{"formula": "CoSe", "case": "S substituting for Se in a sheet, 1 in 18", "xc": "HSE06", "remark": "doubtful: the cells may differ in a second way, such as a distortion that only some of them made, so their differences needn't come from the stated change", "substitution energy E_sub [eV]": -0.59}
{"formula": "calcium thiosilicate (Ca2SiS4)", "sg": "Fddd", "case": "substitutional Na on the Ca site (Na_Ca), 1 out of 8", "xc": "HSE06", "substitution energy E_sub [eV]": 3.67}
{"formula": "bismuth orthotantalate (BiTaO4)", "sg": "P-1", "case": "substitutional Ru on the Ta site (Ru_Ta) (site 1 of 2), 1 out of 4", "xc": "GGA-PBEsol", "substitution energy E_sub [eV]": 7.35}
{"formula": "Cs2KNiF6", "sg": "Fm-3m", "case": "substitutional Rb on the Cs site (Rb_Cs), 1 out of 8", "xc": "r²SCAN+rVV10", "substitution energy E_sub [eV]": 1.30}
{"formula": "TaW3S7Te", "sg": "P1", "case": "substitutional Cl on the S site (Cl_S) (site 3 of 7), 1 out of 14", "xc": "mBEEF", "remark": "doubtful: it includes the strain energy of another functional's geometry", "substitution energy E_sub [eV]": -0.19}
{"formula": "Ga3Al5N7P", "sg": "P3m1", "case": "substitutional Er on the Al site (Er_Al) (site 2 of 5), 1 out of 15", "xc": "PET-OMat-S (machine-learned potential)", "substitution energy E_sub [eV]": 0.01}
{"formula": "nickel tungsten oxide (NiWO4)", "sg": "P2/c", "case": "substitutional Fe on the Ni site (Fe_Ni), 1 out of 4", "xc": "r²SCAN", "remark": "doubtful: it includes the strain energy of another functional's geometry", "substitution energy E_sub [eV]": -0.25}
{"formula": "Mo3S3Se2Te", "sg": "P3m1", "case": "substitutional As on the Te site (As_Te), 1 out of 4", "xc": "PET-OMat-S+D3(BJ) (machine-learned potential)", "substitution energy E_sub [eV]": 0.00}
{"formula": "Sc2Ru3Co", "sg": "R-3m", "case": "substitutional Ni on the Co site (Ni_Co), 1 out of 4", "xc": "PET-OMat-S (machine-learned potential)", "substitution energy E_sub [eV]": -0.27}
{"formula": "Ag2GeS3", "sg": "Cm", "case": "Cd substituting for Ag, 1 in 12", "xc": "r²SCAN+rVV10+SOC", "remark": "doubtful: it includes the strain energy of another functional's geometry", "substitution energy E_sub [eV]": -0.25}
{"formula": "Ti2Co3Ge", "sg": "P6_3/mmc", "case": "substitutional As on the Ge site (As_Ge), 1 out of 6", "xc": "r²SCAN+SOC", "remark": "doubtful: it includes the strain energy of another functional's geometry", "substitution energy E_sub [eV]": -0.38}
{"formula": "PtSi2", "sg": "Pnnm", "case": "substitutional Bi on the Si site (Bi_Si), 1 out of 16", "xc": "GGA-PBEsol", "substitution energy E_sub [eV]": 1.12}
{"formula": "La5Ni2Al", "sg": "Fmmm", "case": "substitutional Fe on the Ni site (Fe_Ni), 1 out of 8", "xc": "HSE06", "remark": "doubtful: a missing or small moment may come from starting with too little spin, or none", "substitution energy E_sub [eV]": 2.37}
{"formula": "Rh6Al2B", "sg": "Fm-3m", "case": "substitutional Cd on the Al site (Cd_Al), 1 out of 8", "xc": "optB88-vdW", "remark": "doubtful: it includes the strain energy of another functional's geometry", "substitution energy E_sub [eV]": 1.70}
{"formula": "Ba6IrPt2", "sg": "R-3", "case": "substitutional Cu on the Ir site (Cu_Ir), 1 out of 4", "xc": "GGA-PBEsol", "substitution energy E_sub [eV]": 0.19}
{"formula": "Zr4PtCu", "sg": "P4/mmm", "case": "substitutional Al on the Pt site (Al_Pt), 1 out of 4", "xc": "GGA-PBEsol", "substitution energy E_sub [eV]": 1.74}
{"formula": "V2MoMn", "sg": "P4/mmm", "case": "substitutional Fe on the Mn site (Fe_Mn), 1 out of 8", "xc": "SOGGA", "remark": "doubtful: it includes the strain energy of another functional's geometry", "substitution energy E_sub [eV]": 0.12}
{"formula": "SrPtGa3", "sg": "I4mm", "case": "substitutional Au on the Pt site (Au_Pt), 1 out of 5", "xc": "rev-vdW-DF2", "remark": "doubtful: it includes the strain energy of another functional's geometry", "substitution energy E_sub [eV]": 0.60}
{"formula": "Rb2Cu2STe", "sg": "Amm2", "case": "substitutional N on the S site (N_S), 1 out of 6", "xc": "r²SCAN+D3(BJ)-ATM", "substitution energy E_sub [eV]": 3.87}
{"formula": "Y4N3", "sg": "Pm-3m", "case": "substitutional O on the N site (O_N), 1 out of 24", "xc": "MACE-MPA-0 (machine-learned potential)", "substitution energy E_sub [eV]": -3.00}
{"formula": "PbSnS2", "sg": "R-3m", "case": "Ga substituting for Sn, 1 in 8", "xc": "HSE06", "substitution energy E_sub [eV]": 0.52}
{"formula": "BaMg2AuAg", "sg": "I4mm", "case": "K substituting for Ba, 1 in 5", "xc": "r²SCAN+SOC", "remark": "doubtful: it includes the strain energy of another functional's geometry", "substitution energy E_sub [eV]": 1.22}
{"formula": "K2Pb2O3", "sg": "I2_13", "case": "substitutional Bi on the Pb site (Bi_Pb), 1 out of 8", "xc": "GGA-PBEsol", "substitution energy E_sub [eV]": 0.92}
{"formula": "ZnAl2SnN4", "sg": "Pm", "case": "substitutional In on the Sn site (In_Sn), 1 out of 4", "xc": "MACE-MPA-0 (machine-learned potential)", "substitution energy E_sub [eV]": 0.69}